ordered AlP0.8As0.2 (R3m), (11-20) facet, thickness t = 7.8 Å by LDA => theoretical band gap 1.29 eV